compound, space group, theory, remark, energy of mixing from AuCoO2 and AuNiO2 in the R-3m structure [meV/atom]
Au3Co2NiO6, C2/m, SevenNet-l3i5 (machine-learned potential), not the ground state; doubtful: the cell and its end members may not have kept one structure, -26.31